Calculated properties

Q: What does transition-state theory with Eckart tunneling on PBE0-D3(BJ)//ωB97X-D3(BJ) give for the metathesis reaction SnCl4 + Al(C2H5)3 → Sn(C2H5)Cl3 + Al(C2H5)2Cl in the gas phase (remark: not checked against measurements; overstated, as the saddle lies below the reactants)?
A: The log10 rate constant (cm3 molecule-1 s-1, 100 °C, high-P limit) is -14.0, the log10 rate constant (cm3 molecule-1 s-1, 200 °C, high-P limit) is -14.3, the log10 rate constant (cm3 molecule-1 s-1, 300 °C, high-P limit) is -14.5 and the log10 rate constant (cm3 molecule-1 s-1, 400 °C, high-P limit) is -14.6.

Task: estimate the r2SCAN result for B(Mg)–H(i) in MgO (magnesia) (charge +2, Cs symmetry, atom: the defect's B, with 3 O and 3 Mg as neighbours).
Answer: highest single-atom vibrational wavenumber with all other atoms frozen 1045 cm⁻¹, Einstein wavenumber along the intermediate principal axis (all other atoms fixed) 1009 cm⁻¹ and lowest vibrational wavenumber from the single-atom partial Hessian (all other atoms frozen) 663 cm⁻¹

Task: estimate the r²SCAN+rVV10 result for the reaction H* + H* → H2(g) (recombinative desorption) at neighbouring atoms of two dimers in one row (Si-H and Si-H) on H-terminated Si(001)-(2×1) with one subsurface Ge atom directly below the reaction site (surface cell area 2.36 nm²) (remark: not checked against measurements).
Answer: reaction energy ΔEr to the isolated products 2.32 eV, reaction energy, final state = products on the surface before desorption 2.28 eV and E_des (product) 0.04 eV

Task: estimate the r2SCAN result for an O atom (bonded to 3 In; 3.03 Å from the defect) at an O vacancy holding two H (charge +2; as one H on metal and a hydroxyl; the missing O was bonded to 3 In; nearest metals In at 1.8 Å, In at 2.5 Å, In at 2.7 Å, Zn at 3.3 Å and In at 3.5 Å) in a-In–Ga–Zn–O with cation ratio In:Ga:Zn = 3:1:1 (remark: such values missed their lab check; a learned potential made the glass).
Answer: ¹⁷O C_Q 4.95 MHz and electric field gradient asymmetry parameter 0.65

Q: What does a mean-field microkinetic model on optB88-vdW//rev-vdW-DF2 (worse than guessing on published processes) give for thermal Rh ALD (Rh(C2H4)2(acac) + NH3) on Rh(211) (doses: 10 Pa for 2 s then 100 Pa for 10 s, with 5 s purges, acac: acetylacetonate) (remark: this model missed its lab check; every site acts as a step edge in the model; the model has no sink for the precursor's carbon, so any that stays limits growth; saturation is unsure, as dense layers rebuild the surface; self-limited growth, with solid C favoured)?
A: The net Rh gain per ALD cycle at a substrate temperature of 300 °C is 1.7 atoms/nm².

Task: estimate the ωB97M-V/SMD//B3LYP-D4 result for the silicon nitride cluster model Si(NHSiH3)2(OH)-NHSiH3 in the second intermediate state of its Si–N bond-breaking reaction with HF in water (3 further explicit waters, etchant at 1 mol/L, associative path; at this point: adduct).
Answer: Wiberg bond order between the central Si and the leaving N 0.42, IAO-derived charge of the silicon center 1.79 e, IAO atomic charge on the departing N atom -0.94 e and WBI of the newly formed Si–F bond 0.47

Task: estimate the r²SCAN+rVV10 result for a single Ag atom adsorbed at an A-type, square-microfaceted step of Co(0001).
Answer: E_step − E_terrace (adatom at the lower step edge) -0.408 eV

Q: What does HSE06 (partly with r²SCAN force constants) + T-matrix and Boltzmann transport give for Ta(B) in zinc-blende boron phosphide (F-43m) (defect charge +2, Ta in a relaxed off-site position, scattering by free carriers excluded, 1e20 defects per cm³, at 300 K within the RTA) (remark: the same calculation in r2SCAN missed its lab check on dopants that give free carriers; from a small supercell, whose images affect the defect strongly)?
A: The phonon frequency at 50% cumulative lattice thermal conductivity is 5.9 THz and the cutoff phonon mean free path for 50% accumulation of κ_lat is 61 nm.

Task: estimate the ωB97X-D3(BJ) result for gaseous GeCl2(OtBu) (name: (tert-butoxo)dichlorogermanium).
Answer: distance from the Ge centre to the nearest ligand Cl atom 2.145 Å, max. central atom-ligand distance d(Ge-Cl) 2.169 Å, interatomic distance d(Ge-O) 1.757 Å, ∠Cl–Ge–Cl 108 °, smallest Cl–Ge–O bond angle 103 ° and ∠(Cl–Ge–O)_max 111 °

Task: estimate the PBE0-D3(BJ)//ωB97X-D3(BJ) result for electron-impact dissociative attachment of ClO2F gas forming ClO2 and F⁻ (remark: not checked against measurements).
Answer: thermodynamic threshold (T = 0 K) -1.16 eV

Q: What does r²SCAN+rVV10 give for the reaction O-H* + Ru(tmm)(CO)3 → O-Ru(CO)3(tmm·H)* (Ru(tmm)(CO)3 = tricarbonyl(trimethylenemethane)ruthenium) at a full inhibitor layer of bis(dimethylamino)dimethylsilane (bound by SiMe2(NMe2)2 + H* → SiC4H12N* + C2H7N; 2.0 per nm²), less one molecule per cell, on β-Si3N4(0001) surface terminated with 6.0 OH nm⁻² and 6.0 NH nm⁻² (1.50 nm² surface unit cell) (remark: the slab has a lower form)?
A: The qB(reacting O, TS) from Bader charge analysis is -1.53 e, the qB(reacting H, TS) from Bader charge analysis is 0.22 e, the qB(reacting Ru, TS) from Bader charge analysis is 0.98 e and the qB(reacting C, TS) from Bader charge analysis is -0.18 e.

Q: What does r²SCAN+rVV10 give for bis(cyclopentadienyl)dimethylhafnium adsorbed on O-terminated TiN(111) with 1 ML O on the sites of the next N layer and H on 1/3 of the O atoms (0.93 nm² surface unit cell)?
A: The interatomic distance of the closest molecule–surface hydrogen–hydrogen pair is 1.78 Å and the net Bader charge of the adsorbed molecule is 0.05 e.

Task: estimate the r2SCAN result for an O atom (bonded to 3 In; 2.72 Å from the defect) at an O vacancy holding two H (charge +2; as one H on metal and a hydroxyl; the missing O was bonded to 2 In and 1 Ga; nearest metals Ga at 1.9 Å, In at 2.0 Å, In at 2.3 Å, Ga at 3.3 Å and Zn at 3.6 Å) in InGaZnO4 quenched into the amorphous state at 3 K ps⁻¹ (remark: not checked against measurements; a learned potential made the glass; without the cell's charged background, about 0.2 eV higher per unit of positive charge; with the core hole its sign may differ).
Answer: initial-state O 1s binding energy relative to the average for oxygen in the defect-free film -0.17 eV and initial-state contribution to the O 1s binding energy shift, referenced to the same atom with no defect present 0.29 eV

Task: estimate the r²SCAN+rVV10 result for wurtzite Al0.67Sc0.33N with Y on 4.17% of the cation sites (stress-free, one quasi-random Al30Sc16Y2N48 cell, uniform polarization reversal through the layered hexagonal structure).
Answer: half the switched polarization along c 105.7 μC/cm², average relative displacement of anions and cations on polarization reversal 1.025 Å and effective anion charge averaged over the switching path -3.03 e

Q: What does r²SCAN-D4//ωB97X-D3(BJ) give for O⁻ formation via the gas-phase ion-pair process TeO + e → O⁻ + Te⁺ + e (remark: not checked against measurements)?
A: The thermodynamic threshold (T = 0 K) is 11.50 eV.

Task: estimate the r²SCAN+rVV10//rev-vdW-DF2 result for the dissociation of adsorbed SiF3 into adsorbed SiF2 and F on Ru(0001) (remark: the same calculation in rev-vdW-DF2 missed its lab check).
Answer: reaction barrier measured from the adsorbed reactant 1.16 eV

Task: estimate the r2SCAN result for Ta at the Σ11 (113) symmetric tilt boundary about [1-10] in fcc Ir (substitutional solute on the Ir site, 1.17 atoms nm⁻²).
Answer: nearest-neighbor Ta-Ir distance (shortest) 2.73 Å, q_Bader(Ta solute) 1.77 e and grain boundary expansion relative to the clean boundary, measured along the boundary normal 0.02 Å

Task: estimate the PBE0-D3(BJ) result for gaseous TiH2.
Answer: relative energy of the broken-symmetry singlet (triplet = 0) 38.3 kJ mol⁻¹

Q: What does r²SCAN+rVV10 give for a gain peak (mostly the symmetric Si-H stretch of SiH3 bonded to Ge) in the infrared difference spectrum (after less before, reacting groups only, field normal to the surface, 20 cm-1 line width) of the step SiH3CH3(g) → SiH3* + CH3* (at neighbouring atoms of two dimers in one row (bare Ge and bare Ge)) on otherwise H-passivated Si(001)-(2×1) surface (2.4 nm² supercell) (remark: the product may have lower forms)?
A: The harmonic vibrational wavenumber ν̃ is 2199 cm⁻¹.

Q: What does PBE0-D3(BJ)//ωB97X-D3(BJ) give for the gas-phase dissociative electron attachment e⁻ + IrO2F → IrOF⁻ + O (remark: not checked against measurements)?
A: The thermodynamic threshold (T = 0 K) is 1.79 eV.

Q: What does ωB97M-V//ωB97X-D3(BJ) give for F⁻ formation via the gas-phase ion-pair process InF + e → F⁻ + In⁺ + e (remark: not checked against measurements)?
A: The thermodynamic threshold (T = 0 K) is 7.78 eV.

Task: estimate the HSE06 on r²SCAN geometries result for an H atom (of a hydroxyl; nearest O at 0.977 and 1.87 Å; its O has Ga at 1.90 Å (which has 4 O), Zn at 2.10 Å (5 O)) at interstitial H (charge -1; as a hydroxyl; nearest metals Ga at 2.3 Å, In at 2.4 Å, In at 2.6 Å, Zn at 2.7 Å and In at 2.7 Å) in a-In–Ga–Zn–O with cation ratio In:Ga:Zn = 4:1:1 (remark: such values missed their lab check, which had only other elements; a learned potential made the glass; metals trap two of the electrons, and in HSE06 such forms are almost never as stable as charge +1).
Answer: ²H quadrupole coupling C_Q (eQV_zz/h) 0.253 MHz and electric field gradient asymmetry parameter 0.04

Q: What does r²SCAN-D4/SMD//B3LYP-D4 give for the reaction of HF with SiH3–SnH3 (model compound for SiGeSn) that cleaves the Si–Sn linkage in aqueous solution (associative pathway, 3 additional explicit waters, etchant concentration 1 mol/L) (remark: this method missed its lab check; rough, as its top isn't a saddle)?
A: The free energy of activation ΔG_act (25 °C, max. rise from reactants or any prior minimum) is 76.3 kJ mol⁻¹ and the log10 k (Eyring, per bond, k in s⁻¹, 25 °C, 1 M etchant) is -0.6.

Q: What does LDA give for O-deficient antipolar orthorhombic (Pbca) HfO2 with 1.56% of the O sites vacant, uncompensated (constrained to polar-phase (001) (ε_biaxial = +2%), own most stable orientation, Hf32O63 per cell) (remark: not checked against measurements)?
A: The total energy relative to the ferroelectric orthorhombic (Pca2_1) film is -26.5 meV per formula unit.

Task: estimate the rev-vdW-DF2 result for the dissociation of adsorbed CHCHO into adsorbed CCHO and H on Mo(321) (remark: this method missed its lab check).
Answer: reaction barrier measured from the adsorbed reactant 0.37 eV

Q: What does CCSD(T)//ωB97X-D3(BJ) give for gaseous HfCl2(NH3) (name: amminedichlorohafnium) (remark: not checked against measurements)?
A: The vertical ionization energy is 6.37 eV, the adiabatic ionization potential is 5.80 eV, the EA_ad is 0.72 eV and the first VDE of the corresponding monoanion is 0.88 eV.

Q: What does PBE0-D3(BJ)//ωB97X-D3(BJ) give for the gas-phase DEA reaction SiHBr + e⁻ → SiBr⁻ + H (remark: not checked against measurements)?
A: The thermodynamic threshold (T = 0 K) is 1.50 eV.

Task: estimate the detailed balance with unit sticking on optB88-vdW//rev-vdW-DF2 result for RhAl(110) slab with Al/Rh termination carrying adsorbed Al(CH3CH(CH2)CH3)Cl2 (remark: the same calculation in rev-vdW-DF2 missed its lab check on binding energies).
Answer: log10 of the rate constant for desorption in s⁻¹ at 200 °C -3.7, log10 of the rate constant for desorption in s⁻¹ at 300 °C 0.1 and log10 of the rate constant for desorption in s⁻¹ at 400 °C 2.7

Task: estimate the HSE06-D3(BJ)//r²SCAN+rVV10 result for the ligand transfer F* + Si(CH3)3(NMe2) → NMe2* + SiF(CH3)3, which hands NMe2 to a top In atom (originally bonded to 3 O and 3 F) on fluorinated bixbyite In2O3(111), with 3.4 F per nm² (1.78 nm² cell) (remark: not checked against measurements).
Answer: adsorption energy of the unreacted molecule (negative = exothermic) -1.01 eV, reaction energy before product desorption, relative to the separated reactants 0.11 eV and ΔE_rxn (separated reactants → separated products, lowest-energy surface configuration found) -0.37 eV

Task: estimate the PBE0-D3(BJ)//ωB97X-D3(BJ) result for the OH⁺ + TeO2(OH) + 2e⁻ fragmentation channel of gas-phase TeO2(OH)2 under electron impact (remark: not checked against measurements).
Answer: thermodynamic threshold (T = 0 K) 15.55 eV

Q: What does r²SCAN-D4//ωB97X-D3(BJ) give for the gas-phase protolysis Ru(EtCp)2 + HI → Ru(EtCp)I + EtCpH (EtCpH: 1-ethylcyclopentadiene) (remark: the same calculation in ωB97M-V missed its lab check on activation energies; the saddle lies below the separated products)?
A: The activation enthalpy at 298 K relative to the separated reactants on the singlet surface is 85.5 kJ mol⁻¹.

Q: What does LC-ωPBE-D3(BJ)/SMD//B3LYP-D4 give for the aqueous cleavage of the Si-O bond of Si(OSiH3)2(CH3)-OSiH3 (a cluster model of a low-k organosilicate) by water (helped by F⁻) (associative pathway, 3 additional explicit waters, etchant concentration 1 mol/L) (remark: this method missed its lab check)?
A: The Gibbs free energy of the reactant complex relative to the separated reactants at 25 °C is 31.4 kJ mol⁻¹, the Gibbs free energy of the first transition state (Si-O bond formation) relative to the separated reactants at 25 °C is 75.2 kJ mol⁻¹, the G_rel of the intermediate (adduct, 25 °C, separated reactants as reference) is 69.5 kJ mol⁻¹, the Gibbs free energy ΔG at 25 °C of the second transition state, in which the Si–O bond breaks and H is transferred, referenced to infinitely separated reactants is 109.9 kJ mol⁻¹ and the ΔG of the product complex vs. separated reactants (25 °C) is 23.3 kJ mol⁻¹.